crystal  space group  system  functional  remark  result
SiH3CH3(ads) → SiH2CH3(ads) + H(ads) on WSi2(112) (tetragonal, Si termination, Cl precoverage 8.0 nm⁻²)  -  simulation cell of 1.24 nm² in the surface plane  optB88-vdW//rev-vdW-DF2  the same calculation in rev-vdW-DF2 missed its lab check on clean surfaces' barriers; the surface itself rearranges; the layer rearranges into a lower form than its reference; the layer has a lower arrangement that the search missed; counts from the reactant's rearranged layer; the top may be too high, as its layer is in a higher form than the reactant's; may include a further rebuilding of the surface  activation energy from the adsorbed reactant 1.90 eV
baddeleyite (zirconia)  -  chlorine–hydrogen defect pair (Cl_O–H_i), charge -1, spin 1/2, on the O site with 3 Zr at a mean 2.09 Å, about C1 symmetry, nucleus: O with 4 Zr at 2.12 to 2.27 Å, 2.12 Å from the atom with the most spin  r2SCAN on HSE06 geometries  -  oxygen-17 quadrupole coupling constant (QCC) -0.42 MHz; net spin within the atom's Voronoi cell 0.058 electrons
•Al≡N3 dangling bond with an added F, near the interface of Si3N4 on polar-face Al0.25Ga0.75N  -  within Al0.25Ga0.75N at 0.7 Å from interface 1, formed by Si3N4 and the metal-polar (0001) surface of Al0.25Ga0.75N  HSE  one site in one model; the site was built around H, so may be tight; a lower structure may be missing; not checked against measurements  F binding energy, E_F at the valence band top of Al0.25Ga0.75N, reference interstitial F 6.0 Å into Al0.25Ga0.75N, positive when bound 4.27 eV; E_bind(F) w.r.t. F_i 6.0 Å into Al0.25Ga0.75N, positive if bound, E_F = E_midgap of Al0.25Ga0.75N 4.27 eV; binding energy (positive if bound) relative to interstitial F 6.0 Å into the Al0.25Ga0.75N, Fermi level at the CBM of Al0.25Ga0.75N 3.74 eV
hexagonal lanthanum oxide  P-3m1  silicon–oxygen defect pair (Si_La–O_i), charge -1, at a 4-fold site of O, C1 but nearly Cs symmetry, local vibrational mode: the highest of 5, mainly a stretch of Si-O  r²SCAN  the structure may be metastable in r2SCAN  fraction of the mode's kinetic energy localized on the defect's O atom 0.61; fraction of the mode's kinetic energy localized on the defect's Si atom 0.36; angle of the mode eigenvector to the crystallographic c axis at the defect's oxygen atom 1 degrees
titanium disilicide  Cmcm  Ar bound to the Si vacancy, symmetry-distinct Si site of lowest energy, 4 Ar–Ti and 8 Ar–Si contacts  r2SCAN+rVV10 on rescaled r2SCAN geometries  not checked against measurements; the lowest interstitial has a host atom off its site, which may take a high barrier to reach; the small cell strains the interstitial, raising its energy; includes the vacancy's move to another kind of site  vacancy trapping energy of interstitial argon neglecting zero-point energy (positive when trapping is favorable) 4.69 eV; energy released when the vacancy captures an interstitial Ar atom (positive if exothermic, with r²SCAN zero-point correction) 4.70 eV
bare Rh(111)  -  band of the antisymmetric N-C stretch of CH3 bonded to N (mixed with the rock of CH3 bonded to N; the higher in wavenumber of 2 such; one mode per cell) at the reacting site before the step NMe2* + H* → HNMe2 (earlier: HNMe2 dissociates at a bond to H), 1.0 nm² cell  GGA-PBEsol  such values missed their lab check in r2SCAN+rVV10  ω_harm 1123 cm-1
Ru(0001), with a quarter layer of O in hcp hollows (2×2)  -  band of the rock of CH3 bonded to C (mixed with the C-C stretch of CH bonded to two C and Pt; the lower in wavenumber of 2 such; one mode per cell) at the reacting site after the step Pt(MeCp)Me3 → Pt(MeCp)Me2* + Me*, 1.0 nm² cell  GGA-PBEsol  not checked against measurements; the product may have lower forms  IR band intensity per simulation cell (electric field along the surface normal) 0.0 km/mol
orthorhombic Hf0.5Zr0.5O2 thin film between (111)-oriented TiN electrodes  -  Ti atom (bonded to 3 N at 2.09 to 2.13 Å and 2 O at 2.11 to 2.27 Å; bonded to the added O; in the electrode's outer plane that the polarization points towards) at interstitial O (1.4 Å outside the electrode's outer plane that the polarization points towards) in a stack  r2SCAN ΔSCF  atoms' shifts narrowly missed their lab check; one small model of the interface; the stack's own moments are left out  ΔE_B(Ti 2p) relative to the same atom in the defect-free system 0.20 eV
amorphous InZnO_x (In/Zn = 1/2)  -  Zn atom (bonded to 4 O and 1 H; to 5 O without the defect; 1.93 Å from the defect) at an O vacancy holding two H (charge 0; as two H on metals; the missing O was bonded to 2 In and 2 Zn; nearest metals In at 2.1 Å, Zn at 2.2 Å, Zn at 2.4 Å, In at 2.8 Å and Zn at 3.0 Å)  LAK on r2SCAN geometries  such values missed their lab check; a learned potential made the glass; includes a lasting rearrangement of the glass  C_Q(⁶⁷Zn) 10.0 MHz
gallium aluminum arsenide Ga7AlAs8  F-43m  carbon on the gallium site (C_Ga), atomically ordered alloy, substitution at the 4a Wyckoff site, 4 neighbouring As atoms, average site–As distance 2.46 Å, atoms exchanged with the pure elements  HSE  not checked against measurements  formation energy (E_F = E_g/2) 4.91 eV; ground-state defect charge for E_F − E_V = E_g/2 1 e; E_form at the VBM (q = +1) 4.17 eV; E_form at the VBM (q = 0) 5.33 eV; E_form at the VBM (q = -1) 6.67 eV
ZrN  Fm-3m  cleavage on the (111) plane, with a stepped cut in a cell of 6.49 × 6.49 Å at 60°  r2SCAN+rVV10 on r2SCAN geometries  not checked against measurements; r2SCAN probably overstates the clean faces' magnetism  relaxed cleavage energy (sum over both faces, most stable structure found in r2SCAN) 5.78 J m-2
Sn substituting for Ru at the Σ3 (111)[1-10] symmetric tilt grain boundary in CsCl-type RuAl  -  one solute atom per 0.62 nm²  GGA-PBEsol  not checked against measurements; a lower, rearranged form isn't counted; may depend strongly on the coverage; the fracture surfaces are metastable  Rice-Wang strengthening energy per solute atom (positive = strengthening, negative = embrittling), solute in its most stable site on either fracture surface -3.66 eV
gallium aluminum phosphide Ga3AlP4  P-43m  gadolinium on the aluminum site (Gd_Al), ordered alloy, elemental reference states for all atomic chemical potentials  HSE  the guest's 4f shell is frozen; not checked against measurements  formation energy (E_F = E_g/2) 0.53 eV; ground-state defect charge for E_F − E_V = E_g/2 0.00 e; E_form at the VBM (q = 0) 0.53 eV
tetragonal (P4mm) BaTiO3(001) sandwiched between short-circuited Pt(001) electrodes  -  17 cation planes thick, ending in BaO, fcc Pt strained to fit the film, abrupt single-domain model, with Ca in place of all the outermost cations at its top interface, polarized away from the top interface, at the interface that the polarization points away from  r2SCAN+rVV10  not checked against measurements  interplanar distance from the film's interfacial cation layer to the nearest electrode plane 2.65 Å; Δz_buckling (first electrode layer) 0.33 Å; QTAIM charge per unit area on the closer half of the electrode -0.06 e/nm²; average Bader charge per O atom in the film's outermost O layer -1.15 e; maximum O–cation rumpling at the film's termination (positive for O outward) 0.47 Å
intermetallic ScAl  Pm-3m  vacancy-mediated nickel diffusion, replacing aluminum, with an aluminum-site vacancy as its partner  optB86b-vdW on r2SCAN geometries  not checked against measurements  solute–vacancy binding energy (positive = attractive) 0.19 eV
In-Ga-Zn oxide (amorphous, 5:1:6 metal atomic ratio)  -  O atom (bonded to 2 In and 2 Zn; 2.64 Å from the defect) at an O vacancy (charge +2; the missing O was bonded to 1 In and 3 Zn; nearest metals Zn at 2.2 Å, In at 2.3 Å, Zn at 2.3 Å, Zn at 2.9 Å and Zn at 3.7 Å)  HSE06 on r2SCAN geometries  such values missed their lab check; a learned potential made the glass; includes a lasting rearrangement of the glass  ¹⁷O quadrupolar coupling constant C_Q 2.99 MHz
wurtzite GaN  P63mc  As on N's site next to Li on Ga's site, charge +1, spin 1/2, about C1 symmetry, nucleus: N with 1 Li at 1.89 Å and 3 Ga at 1.90 to 1.93 Å, 2.75 Å from the atom with the most spin  HSE  a lower, rearranged state exists  ¹⁴N HFC principal value A_ii (lowest in magnitude) 17.6 MHz; intermediate-magnitude principal value of the ¹⁴N hyperfine tensor 17.6 MHz; largest-magnitude principal value of the ¹⁴N hyperfine tensor 42.4 MHz; core-polarization contribution to the ¹⁴N isotropic hyperfine coupling constant -8.16 MHz
amorphous GaZnO_x (Ga/Zn = 1/1)  -  O atom (of a hydroxyl; neighbours Ga at 1.86 Å (which has 4 O), Zn at 1.95 Å (4 O); H at 0.973 Å; 0.97 Å from the defect) at interstitial H (charge +1; as a hydroxyl; nearest metals Ga at 2.4 Å, Zn at 2.6 Å, Zn at 2.9 Å, Ga at 3.2 Å and Zn at 3.2 Å), smeared by 1 eV, energy axis anchored to the peak position measured for ZnO  r2SCAN with half a core hole  such values missed their lab check; a learned potential made the glass; includes a lasting rearrangement of the glass  photon energy at which the O K-edge absorption cross section first reaches 0.25 Mb 534.71 eV; O K-edge XAS centroid (528–548 eV) 540.39 eV; O K-edge NEXAFS peak position (1st of 2) 538.9 eV; O K-edge NEXAFS peak energy (2nd peak out of 2) 545.5 eV
bond-breaking step CH3OH* → CH3O* + hydrogen adatom on molybdenum (321) with a preadsorbed CH2CHCH2 density of 2.7 nm⁻²  -  simulation cell of 1.11 nm² in the surface plane  rev-vdW-DF2  this method missed its lab check on clean surfaces' barriers; the layer rearranges into a higher form than its reference, and a lower one may exist  activation energy of the reverse reaction from the separately adsorbed products 1.93 eV
interstitial O near the interface of amorphous ZrO2 on amorphous Al2O3  -  2.7 Å into the amorphous Al2O3 from interface 1, bonded to 1 Al + 1 O at charge +2, bonded to 2 Al + 1 Zr at charge -2  HSE  one site in one model; a metastable level; this method missed its lab check  +1/0 CTL referenced to the VBM of amorphous Al2O3 1.10 eV; E_CBM(a-Al2O3) − ε(+1/0) 4.34 eV
a shorted capacitor of wurtzite Al0.67Sc0.33N (0001) on Mo(110) and under W(110)  -  8 cation planes thick, ordered alloy with zigzag chains of the rarer cation, bcc Mo and bcc W strained to fit the film, abrupt single-domain model, at the bottom electrode  RPBE on r2SCAN+rVV10 geometries  the same calculation in r2SCAN+rVV10 missed its lab check; includes any change in the interface's bonding  Φ_n(P away from electrode) − Φ_n(P toward electrode) -0.31 eV
H3O⁺-assisted cleavage of the Ga–N bond by HF in water for the Ga(OH)2(H2O)-NHGa(OH)2(H2O) cluster model of GaN  -  pathway with the new ligand coordinating to the metal first, 3 additional explicit waters, preformed etchant complex at 1 mol/L  ωB97M-V/C-PCM//B3LYP-D4  this method missed its lab check; rough, as its top isn't a saddle; the metal has fewer neighbors than in many solids, so may react far more easily than its film; the metal may hold too few waters; ωB97M-V's barriers on metals are below measured ones; forms with a further bridge, which can be much lower, were left out  maximum Gibbs energy rise from the reactants or any minimum to a later transition state at 25 °C 63.9 kJ/mol; log10(k_Eyring/s⁻¹) per bond at 25 °C with 1 mol/L pre-associated etchant 1.6
clean GaAs(001)-c(4×4)β, strained by +3.0% in its plane  -  neutral Si atom on Ga's site, 1.35 nm² slab cell  HSE06-D3(BJ)//r2SCAN+rVV10  r2SCAN+rVV10 missed its lab check  E_seg from atomic layer 9 to atomic layer 3 (negative if favourable) -0.78 eV; segregation energy from the ninth to the fifth atomic layer (negative if favorable) -0.23 eV; subsurface segregation energy from the ninth to the seventh atomic plane (negative if favourable) -0.10 eV
amorphous Al2O3 on amorphous In3GaZn2O8  -  O vacancy (charge 0; 5.2 Å into the amorphous In3GaZn2O8 from the interface; nearest its centre are Zn at 1.5 Å, Zn at 1.8 Å and In at 2.0 Å) in a stack  PBEsol on HSE06 geometries  atoms' shifts narrowly missed their lab check; one small model of the interface  defect-induced initial-state ΔE_B(O 1s) for one atom at a distance of 2.9 Å from the defect center 0.04 eV; defect-induced initial-state ΔE_B(O 1s) for one atom at a distance of 3.0 Å from the defect center 0.14 eV; average initial-state O 1s BE shift due to the defect for the 2 atoms in the lower-valued of 2 groups 3.1 Å from its center -0.08 eV; initial-state contribution to the defect-induced O 1s binding-energy shift ΔE_B of an individual atom 3.1 Å from the defect center (algebraically higher of 2 distinct shifts at that distance) -0.01 eV; defect-induced initial-state ΔE_B(Zn 2p) for one atom at a distance of 3.2 Å from the defect center 0.07 eV; defect-induced initial-state ΔE_B(O 1s) for one atom at a distance of 3.2 Å from the defect center -0.06 eV
t-Hf0.5Zr0.5O2 (101) slab in vacuum (P42/nmc, 6 cation layers)  -  indexed on a 3.6 × 3.6 × 5.2 Å cell, Hf and Zr in alternate planes, 1×2 cell, bare, doped with 2 Y for Hf and 1 O vacancy per 90 Å² cell, dopants in the middle layers  r2SCAN+rVV10  not checked against measurements  mean bond-vector displacement upon doping in cation plane 1, counted from the undoped film's higher-vacuum-level face 0.11 Å; mean bond-vector displacement upon doping in cation plane 2, counted from the undoped film's higher-vacuum-level face 0.10 Å; mean bond-vector displacement upon doping in cation plane 3, counted from the undoped film's higher-vacuum-level face 0.16 Å; mean bond-vector displacement upon doping in cation plane 4, counted from the undoped film's higher-vacuum-level face 0.33 Å; mean bond-vector displacement upon doping in cation plane 5, counted from the undoped film's higher-vacuum-level face 0.25 Å; mean bond-vector displacement upon doping in cation plane 6, counted from the undoped film's higher-vacuum-level face 0.19 Å
gas-phase addition Mo((CH3)3CN)2Cl2 + N2H4 → Mo((CH3)3CNH)((CH3)3CN)(NH2NH)Cl2  -  -  transition-state theory with Eckart tunneling on PBE0-D3(BJ)//ωB97X-D3(BJ) (ωB97X-V for some structures)  not checked against measurements; may be far slower at low pressure  log10 k at 100 °C (high-pressure limit, k in cm³ molecule⁻¹ s⁻¹) -22.4; log10 k at 200 °C (high-pressure limit, k in cm³ molecule⁻¹ s⁻¹) -21.1; log10 k at 300 °C (high-pressure limit, k in cm³ molecule⁻¹ s⁻¹) -20.2; log10 k at 400 °C (high-pressure limit, k in cm³ molecule⁻¹ s⁻¹) -19.4
second transition state in the aqueous oxidation of the Si-C bond of Si(OH)2F-CH3 (a cluster model of a low-k organosilicate) by H2O2 with F⁻  -  3 further explicit waters, etchant at 1 mol/L, its parts already together, multistep oxidation; at this point: C-O forms, Si-C breaks, O-O breaks and H transfer  B3LYP-D4/C-PCM  -  Si–C distance to the leaving group 2.003 Å; modulus of the imaginary frequency ω_i 567 cm-1
monoclinic hafnium oxide  -  silicon–zirconium defect pair (Si_Hf–Zr_Hf), charge -1, C1 symmetry, local vibrational mode: the highest of 2, mainly a stretch of O-Si  HSE06 at r2SCAN's lattice  its lab check passed, but had no case like this  harmonic vibrational wavenumber 882 cm-1
hydroxylated cubic bixbyite Y2O3(111) (3.1 bridging OH/nm²)  -  Si atom (in C3H9Si; bonded to 3 C, and to O of the surface) of reacted SiMe3Cl (split into C3H9Si (on O) and Cl (on Y)), surface coverage 0.52 nm⁻²  PBEsol ΔSCF on r2SCAN+rVV10 geometries  not checked against measurements; other products may be lower  core-level shift (CLS) of Si 2p3/2 relative to the Si atom with 3 C and one Cl as nearest neighbors in the free Me3SiCl molecule -2.29 eV
N2O* dissociating to N2* + O* on Ir(111) at 2.5 Me-amd/nm²  -  1.61 nm² cell, Me-amd: N,N'-dimethylacetamidinate  rev-vdW-DF2  this method missed its lab check on clean surfaces' barriers  activation energy from the adsorbed reactant 0.04 eV; activation energy of the reverse reaction from the separately adsorbed products 1.89 eV; E_a,app (from the gas-phase reactant) -1.02 eV
amorphous In-Ga-Zn oxide (In:Ga:Zn = 10:1:1)  -  H atom (of a hydroxyl; nearest O at 0.992 and 1.73 Å; its O has In at 2.19 Å (which has 6 O), In at 2.20 Å (4 O)) at interstitial H (charge -1; as a hydroxyl; nearest metals In at 2.7 Å, In at 2.8 Å, In at 2.8 Å, In at 3.0 Å and In at 3.0 Å)  r²SCAN  such values missed their lab check, which had only other elements; a learned potential made the glass; metals trap two of the electrons, and in HSE06 such forms are almost never as stable as charge +1; includes a lasting rearrangement of the glass  electric quadrupole coupling constant C_Q of the ²H nucleus 0.213 MHz; quadrupolar asymmetry parameter η_Q 0.06
interstitial H near the interface of SiO2 on relaxed Si0.25Ge0.75(001)  -  1.5 Å into the amorphous SiO2 from interface 2, bonded to 1 O at charge +1, bonded to 1 Si at charge -1  HISS  one site in one model; the H stays a proton, with its electrons on the stack's own atoms; its depth differs with its charge; the same calculation in HSE06 missed its lab check  E(0/-1) − E_V, with E_V of Si0.25Ge0.75 0.88 eV